compound & space group & case & theory & remark & net magnetic moment μ [μB per atom] & lab value \\
\hline
Ir$_{2}$VAl & Fm-3m & with the lattice vectors of Mn$_{2}$VAl & r2SCAN+SOC & - & 0.5 & - \\
NiAg$_{2}$Cu$_{4}$ & R3m & external pressure of 15 GPa & r²SCAN & - & 0.1 & - \\
Ba2CoOsO6 & I4/mmm & on the lattice of Sr2CoOsO6 & PBEsol & - & 0.4 & - \\
MnIr$_{3}$ & I4/mmm & parallel spins & HISS & - & 1.1 & - \\
UFeAs$_{2}$ & P4/nmm & uniaxial strain ε = +1% along [100] & r²SCAN & - & 0.4 & - \\
Ba$_{4}$ZrSn$_{2}$RuO$_{12}$ & R-3m & - & r²SCAN & - & 0.1 & - \\
V$_{2}$FeNi$_{3}$ & P4/mmm & - & r²SCAN & - & 0.6 & - \\
bcc Pu & - & - & PBEsol+SOC & not the ground state & 5.1 & - \\
Sc$_{5}$Co$_{4}$In & P4/mmm & - & r²SCAN & doubtful & 0.2 & - \\
MnN2Se2 & P-3m1 & - & r2SCAN+rVV10 & - & 0.6 & - \\
Fe2PtCu2Ni2 & C2/m & - & TM & - & 1.0 & - \\
Hf$_{2}$Co$_{7}$ & C2/m & - & HSE06 & doubtful: it relaxed to a cell whose proportions differ from the given one's by over 8% & 1.3 & - \\
Cs2IrCl4IBr & I4mm & - & BEEF-vdW & - & 0.1 & - \\
MnNF & Pmn2$_{1}$ & external pressure of 8 GPa & r²SCAN & - & 0.0 & - \\
ordered MnSe$_{0.5}$Te$_{0.5}$ & Pmmn & biaxial ε$_{∥}$ = +2%, (001) plane & r²SCAN & not the ground state & 2.5 & - \\
cubic perovskite TlNiF3 & Pm-3m & - & HSE06 & not the ground state & 0.4 & TlNiF3 (6H, P63/mmc): saturation moment per atom = 0.084 μB (77 K) \\